We ran HSE06 on MgTe (I4/mmm) (under +1.5% of biaxial strain in the (001) plane) and found that its computed largest gap near EF is 0.960 eV and its computed energy gap between occupied and unoccupied states is 0.960 eV. As measured, unstrained MgTe (phase not stated) has a band gap of 3.49 eV.
When BiCdO2Cl (No. 11) is calculated with PBE+D3(BJ), the modulus of rigidity (Hill average) is 18.71 GPa, the Hill-averaged Young's modulus is 49.48 GPa and the Poisson's ratio (Voigt–Reuss–Hill average) is 0.322.
When L12 Cu3Pd(111) (No. 221) (thickness t = 6.4 Å) is calculated with LDA (remark: doubtful), the electronic DOS in a window of about ±0.2 eV centered on the Fermi energy is 0.337 states/eV per atom.
When a (010)-oriented slab of NiIrSi2 (thickness ≈ 12 Å, indices referred to the ordered cell) is calculated with GGA-PBE, the electron work function is 4.66 eV.